DFT results

compound  symmetry  system  method  remark  result  lab value
FeGe3  P-1, triclinic  -  DFT-PBEsol  -  formation energy from the elements -0.06 eV atom⁻¹  -
ZnAl2Se3Te  P1, triclinic  neutral Al vacancy (V_{Al}) (site 2 of 2), 35-site supercell  DFT-HSE06  -  average outward displacement of the defect's nearest neighbors -0.154 Å; maximum host-atom displacement Δr_max 1.023 Å  -
Ca2Mg3Ga  R-3m  In substituting for Ga, 1 in 4  DFT-HSE06  -  average DOS within approximately ±0.4 eV of the Fermi level 0.502 states/eV per atom  -
Ga5AlP5As  P1  -  DFT-HSE06  -  calculated widest gap in the density of states around EF 1.253 eV; calculated gap between the highest occupied and lowest unoccupied levels 1.253 eV  -
Rb2VCl3F (1 0 0) surface  Immm, orthorhombic  8.4 Å slab  r²SCAN+D3(BJ)-ATM  not the ground state  CBM depth below vacuum 1.46 eV  -
Sc5GeS4  I4/m  (100) surface, 8.2 Å film  WC  -  average DOS within approximately ±0.2 eV of the Fermi level 0.471 states/eV per atom  -
Ti3Ir2Ge3  P-62m, hexagonal  Si dopant on a Ge site (Si_{Ge}), site fraction 1/9  BLYP  -  average DOS within approximately ±0.4 eV of the Fermi level 0.635 states/eV per atom  -
Sc2VFeO6  P21/c, monoclinic  -  DFT-PBEsol  doubtful  mean atomic volume 9.9 Å³ per atom  -
GaAlTe3  Cc  (010) surface, 18.9 Å film  DFT-PBEsol  -  specific surface energy 0.38 J m-2  -
PbSnS2 (0 1 0) surface  C2/m, monoclinic  4.1 Å slab  WC  -  calculated band gap Eg 1.42 eV  bulk PbSnS2 (Pnma): optical gap = 1.05 eV
TiW8  I4/mmm  (110) surface, 13.4 Å film  DFT-PBEsol  -  specific surface energy 3.47 J m-2  -
Ba9Ga4 (0 0 1) surface  I4/m, tetragonal  8.4 Å slab  DFT-PBEsol  -  average DOS within approximately ±0.2 eV of the Fermi level 0.979 states/eV per atom  -
In7AlAs8  R3m, rhombohedral  neutral As vacancy (V_{As}) (site 8 of 8), 48-site supercell  DFT-PBEsol  doubtful  cell spin magnetic moment 0.122 μB; maximum local spin moment 0.014 μB  -
RhCo2Ni3Al6  Amm2, orthorhombic  -  r²SCAN+rVV10  -  average DOS within approximately ±0.4 eV of the Fermi level 0.474 states/eV per atom  -
Ir4InSe8 (0 0 1) surface  F-43m, cubic  5.3 Å slab  DFT-HSE06  -  average DOS within approximately ±0.2 eV of the Fermi level 0.498 states/eV per atom  -
TiMo2TaSi4  Pmm2, orthorhombic  neutral Mo on the Ti site (Mo_{Ti}), 32-site supercell  rSCAN  -  average DOS within approximately ±0.4 eV of the Fermi level 0.480 states/eV per atom  -
Ta2O5  Cmmm  Sn substituting for Ta, 25% Sn  DFT-r2SCAN  -  lattice parameter along the a axis 3.872 Å; cell length b 13.12 Å; length of lattice vector c 3.885 Å; average distance from the impurity site to the 6 nearest atoms 2.047 Å; change in cell volume per atom 2.264 %  -
LaRuIrP2  P4/nmm, tetragonal  neutral native La interstitial (La_{i}), 30-site supercell  DFT-HSE06  -  average DOS within approximately ±0.4 eV of the Fermi level 0.266 states/eV per atom  -
InGeO3 (10-10) surface  P-31m, trigonal  18.5 Å slab  DFT-HSE06  -  calculated band gap Eg 2.57 eV  -
YAuBi2  P4/mmm, tetragonal  neutral Au on the Bi site (Au_{Bi}), 32-site supercell  DFT-r2SCAN  -  average outward displacement of the defect's nearest neighbors -0.125 Å; maximum host-atom displacement Δr_max 0.318 Å  -
Co10NiCu  P3m1, trigonal  Ru dopant on a Co site (Ru_{Co}) (site 2 of 10), x_Ru = 10%  DFT-PBEsol  -  lattice parameter along the a axis 2.496 Å; length of lattice vector c 23.98 Å; average distance from the impurity site to the 12 nearest atoms 2.512 Å; change in cell volume per atom 3.189 %  -
Ru2CoCu  P-6m2  neutral Co-on-Cu antisite, 36-atom cell  DFT-PBEsol  doubtful  cell spin magnetic moment 8.778 μB  -
Cs2TlRuF6  Fm-3m  (110) surface, 6.5 Å film  DFT-HSE06  -  magnetization M 0.10 μB per atom  -
Sr3Ti2SnO9  P-3m1, trigonal  -  DFT-r2SCAN  -  lattice parameter along the a axis 5.596 Å; length of lattice vector c 6.862 Å  -